Task: estimate the r²SCAN+rVV10 result for PtSiSb2 in C2/c.
Answer: magnetization M 0.00 μ_B/atom